Computed values

With PET-OMAD-S (machine-learned potential), we obtain for Pb2SrCs3Cl9 (P-3m1) a ΔE_f of -1.80 eV atom⁻¹.
Calculations on the (111) surface plane of diamond-cubic germanium (6.6 Å film, hydrogen-capped) with DFT (LDA) yield an IP of 4.19 eV.
Calculations on the (10-10) surface plane of PdCo (P-3m1) (4.5 Å film) with DFT (LDA) yield a mean nearest-neighbour distance of 2.415 Å, a film thickness (nucleus to nucleus) of 2.954 Å and a shortest nearest-neighbor distance of 2.330 Å.
With DFT-PBE, we obtain for PtLi2H4 (I4/mmm) an electron band mass of 0.37 mₑ.
Calculations on P incorporated on the S sublattice (P_S) (next to 1 Zn) in ZnMgY4S8 (F-43m) (6.25% P) with PBE0 (remark: doubtful) yield a computed largest energy gap near the Fermi level of 0.847 eV and a computed HOMO-LUMO gap of 0.000 eV.
Calculations on the (001) surface plane of karrooite (magnesium dititanate) (15.2 Å film) with DFT-r2SCAN (remark: doubtful: it includes the strain energy of another functional's geometry) yield an E_surf of 1.41 J/m².
Calculations on the (101) surface of Bi2O2Se (I4/mmm) (11.2 Å film) with DFT-PBE yield a mean nearest-neighbour distance of 2.360 Å, a film thickness (nucleus to nucleus) of 9.765 Å and a shortest nearest-neighbor distance of 2.173 Å.
Calculations on the (010) surface of Sb4Se3Te3 (C2/m) (8.3 Å film) with TPSS yield an EA of 3.94 eV.